Simulation summary

1. LiK3P2O7 in C2221: r2SCAN meta-GGA mean atoms-in-molecules (AIM) basin volume for K 19.2 Å³, mean atoms-in-molecules (AIM) basin volume for Li 3.1 Å³, mean atoms-in-molecules (AIM) basin volume for P 2.9 Å³, mean atoms-in-molecules (AIM) basin volume for O 17.3 Å³
2. Zr12ZnAl3 in P4/mmm: r2SCAN meta-GGA mean atoms-in-molecules (AIM) basin volume for Zr 19.8 Å³, mean atoms-in-molecules (AIM) basin volume for Zn 23.0 Å³, mean atoms-in-molecules (AIM) basin volume for Al 24.3 Å³
3. CrScMgS4 in Imma: r2SCAN meta-GGA mean atoms-in-molecules (AIM) basin volume for Mg 6.5 Å³, mean atoms-in-molecules (AIM) basin volume for Sc 9.9 Å³, mean atoms-in-molecules (AIM) basin volume for Cr 10.0 Å³, mean atoms-in-molecules (AIM) basin volume for S 28.8 Å³
4. TiCaGeO5 in C2/c: r2SCAN meta-GGA mean atoms-in-molecules (AIM) basin volume for Ca 12.1 Å³, mean atoms-in-molecules (AIM) basin volume for Ti 6.8 Å³, mean atoms-in-molecules (AIM) basin volume for Ge 7.7 Å³, mean atoms-in-molecules (AIM) basin volume for O 14.0 Å³
5. V2MgCu2O8 in P21/c: r2SCAN+U mean atoms-in-molecules (AIM) basin volume for Cu 10.3 Å³, mean atoms-in-molecules (AIM) basin volume for Mg 4.8 Å³, mean atoms-in-molecules (AIM) basin volume for V 7.4 Å³, mean atoms-in-molecules (AIM) basin volume for O 14.3 Å³
6. BaAgPoF in P4/nmm: r2SCAN+rVV10 mean atoms-in-molecules (AIM) basin volume for Ba 25.6 Å³, mean atoms-in-molecules (AIM) basin volume for Ag 22.7 Å³, mean atoms-in-molecules (AIM) basin volume for Po 39.2 Å³, mean atoms-in-molecules (AIM) basin volume for F 14.9 Å³
7. MoNbTa14 in Cmmm: r2SCAN meta-GGA mean atoms-in-molecules (AIM) basin volume for Ta 17.9 Å³, mean atoms-in-molecules (AIM) basin volume for Nb 16.6 Å³, mean atoms-in-molecules (AIM) basin volume for Mo 18.9 Å³
8. Al6Cu5Mn in Immm: r2SCAN meta-GGA mean atoms-in-molecules (AIM) basin volume for Mn 17.9 Å³, mean atoms-in-molecules (AIM) basin volume for Cu 17.5 Å³, mean atoms-in-molecules (AIM) basin volume for Al 8.3 Å³
9. MoYN3 in Ama2: r2SCAN meta-GGA mean atoms-in-molecules (AIM) basin volume for Y 13.6 Å³, mean atoms-in-molecules (AIM) basin volume for Mo 10.8 Å³, mean atoms-in-molecules (AIM) basin volume for N 16.2 Å³
10. La2(C4O4)(SO4)2·4H2O in P21/c: r2SCAN+rVV10 mean atoms-in-molecules (AIM) basin volume for La 17.5 Å³, mean atoms-in-molecules (AIM) basin volume for H 2.0 Å³, mean atoms-in-molecules (AIM) basin volume for C 7.2 Å³, mean atoms-in-molecules (AIM) basin volume for S 3.4 Å³, mean atoms-in-molecules (AIM) basin volume for O 15.7 Å³
11. CoSbAsO6 in P-31c: r2SCAN+U mean atoms-in-molecules (AIM) basin volume for Co 9.8 Å³, mean atoms-in-molecules (AIM) basin volume for Sb 8.9 Å³, mean atoms-in-molecules (AIM) basin volume for As 5.9 Å³, mean atoms-in-molecules (AIM) basin volume for O 12.1 Å³
12. Y2NICl2 in C2/m: r2SCAN+rVV10 mean atoms-in-molecules (AIM) basin volume for Y 14.5 Å³, mean atoms-in-molecules (AIM) basin volume for N 18.1 Å³, mean atoms-in-molecules (AIM) basin volume for I 44.1 Å³, mean atoms-in-molecules (AIM) basin volume for Cl 29.8 Å³
13. Rb2CuTaSe4 in Fddd: r2SCAN+rVV10 mean atoms-in-molecules (AIM) basin volume for Rb 29.0 Å³, mean atoms-in-molecules (AIM) basin volume for Cu 15.0 Å³, mean atoms-in-molecules (AIM) basin volume for Ta 15.7 Å³, mean atoms-in-molecules (AIM) basin volume for Se 38.4 Å³
14. Ga2Ag9Ba3 in Immm: r2SCAN meta-GGA mean atoms-in-molecules (AIM) basin volume for Ba 26.6 Å³, mean atoms-in-molecules (AIM) basin volume for Ag 24.0 Å³, mean atoms-in-molecules (AIM) basin volume for Ga 20.6 Å³
15. BaNpMoO6 in C2: r2SCAN+U mean atoms-in-molecules (AIM) basin volume for Ba 26.2 Å³, mean atoms-in-molecules (AIM) basin volume for Np 14.6 Å³, mean atoms-in-molecules (AIM) basin volume for Mo 10.8 Å³, mean atoms-in-molecules (AIM) basin volume for O 16.4 Å³
16. TbHS in P-6m2: r2SCAN meta-GGA mean atoms-in-molecules (AIM) basin volume for Tb 14.9 Å³, mean atoms-in-molecules (AIM) basin volume for H 7.0 Å³, mean atoms-in-molecules (AIM) basin volume for S 24.0 Å³
17. α-WB in I41/amd: r2SCAN meta-GGA mean atoms-in-molecules (AIM) basin volume for W 12.7 Å³, mean atoms-in-molecules (AIM) basin volume for B 7.9 Å³
18. AgCa5 in Pnma: r2SCAN meta-GGA mean atoms-in-molecules (AIM) basin volume for Ca 30.8 Å³, mean atoms-in-molecules (AIM) basin volume for Ag 71.6 Å³
19. IrRhRuNi in R3m: r2SCAN meta-GGA mean atoms-in-molecules (AIM) basin volume for Ni 10.8 Å³, mean atoms-in-molecules (AIM) basin volume for Ru 13.0 Å³, mean atoms-in-molecules (AIM) basin volume for Rh 14.2 Å³, mean atoms-in-molecules (AIM) basin volume for Ir 14.8 Å³
20. C8H7CoN3OS2 in P-1: r2SCAN+rVV10 mean atoms-in-molecules (AIM) basin volume for Co 9.9 Å³, mean atoms-in-molecules (AIM) basin volume for C 10.4 Å³, mean atoms-in-molecules (AIM) basin volume for O 11.5 Å³, mean atoms-in-molecules (AIM) basin volume for N 15.0 Å³, mean atoms-in-molecules (AIM) basin volume for H 6.0 Å³, mean atoms-in-molecules (AIM) basin volume for S 28.2 Å³
21. Bi2La6TeSe3 in C2/m: r2SCAN+rVV10 mean atoms-in-molecules (AIM) basin volume for La 24.4 Å³, mean atoms-in-molecules (AIM) basin volume for Bi 44.5 Å³, mean atoms-in-molecules (AIM) basin volume for Te 42.4 Å³, mean atoms-in-molecules (AIM) basin volume for Se 34.1 Å³
22. CuSbTeO6 in P-31c: r2SCAN+U mean atoms-in-molecules (AIM) basin volume for Cu 12.5 Å³, mean atoms-in-molecules (AIM) basin volume for Sb 9.3 Å³, mean atoms-in-molecules (AIM) basin volume for Te 8.9 Å³, mean atoms-in-molecules (AIM) basin volume for O 13.4 Å³
23. Cs3PuO4(OH)2·H2O in P21/c: r2SCAN+U mean atoms-in-molecules (AIM) basin volume for Cs 34.7 Å³, mean atoms-in-molecules (AIM) basin volume for Pu 13.4 Å³, mean atoms-in-molecules (AIM) basin volume for O 17.2 Å³, mean atoms-in-molecules (AIM) basin volume for H 2.1 Å³
24. VRhPtZn in P4mm: r2SCAN meta-GGA mean atoms-in-molecules (AIM) basin volume for V 9.3 Å³, mean atoms-in-molecules (AIM) basin volume for Rh 16.7 Å³, mean atoms-in-molecules (AIM) basin volume for Pt 18.6 Å³, mean atoms-in-molecules (AIM) basin volume for Zn 10.8 Å³
25. Ba4Cu2O7 in P21/c: r2SCAN meta-GGA mean atoms-in-molecules (AIM) basin volume for Ba 23.3 Å³, mean atoms-in-molecules (AIM) basin volume for Cu 9.9 Å³, mean atoms-in-molecules (AIM) basin volume for O 13.6 Å³
26. AlIrCoNb in F-43m: r2SCAN meta-GGA mean atoms-in-molecules (AIM) basin volume for Nb 12.5 Å³, mean atoms-in-molecules (AIM) basin volume for Co 13.6 Å³, mean atoms-in-molecules (AIM) basin volume for Ir 25.3 Å³, mean atoms-in-molecules (AIM) basin volume for Al 6.1 Å³
27. KAlSnS4 in I-4: r2SCAN+rVV10 mean atoms-in-molecules (AIM) basin volume for K 20.4 Å³, mean atoms-in-molecules (AIM) basin volume for Al 5.8 Å³, mean atoms-in-molecules (AIM) basin volume for Sn 18.1 Å³, mean atoms-in-molecules (AIM) basin volume for S 35.7 Å³
28. Ta3TiCa4N8 in R-3m: r2SCAN meta-GGA mean atoms-in-molecules (AIM) basin volume for Ca 11.1 Å³, mean atoms-in-molecules (AIM) basin volume for Ti 8.2 Å³, mean atoms-in-molecules (AIM) basin volume for Ta 10.6 Å³, mean atoms-in-molecules (AIM) basin volume for N 13.3 Å³
29. C17H14O3S in P-1: r2SCAN+rVV10 mean atoms-in-molecules (AIM) basin volume for C 10.7 Å³, mean atoms-in-molecules (AIM) basin volume for H 6.5 Å³, mean atoms-in-molecules (AIM) basin volume for O 17.1 Å³, mean atoms-in-molecules (AIM) basin volume for S 5.6 Å³
30. Ge2N3H in Cmc21: r2SCAN meta-GGA mean atoms-in-molecules (AIM) basin volume for Ge 8.6 Å³, mean atoms-in-molecules (AIM) basin volume for N 16.2 Å³, mean atoms-in-molecules (AIM) basin volume for H 3.7 Å³
31. La2Fe2Si2N in C2/m: r2SCAN meta-GGA mean atoms-in-molecules (AIM) basin volume for La 21.4 Å³, mean atoms-in-molecules (AIM) basin volume for Fe 13.6 Å³, mean atoms-in-molecules (AIM) basin volume for Si 22.2 Å³, mean atoms-in-molecules (AIM) basin volume for N 12.7 Å³
32. Na2PdPb in C2/m: r2SCAN meta-GGA mean atoms-in-molecules (AIM) basin volume for Na 11.7 Å³, mean atoms-in-molecules (AIM) basin volume for Pd 31.1 Å³, mean atoms-in-molecules (AIM) basin volume for Pb 47.6 Å³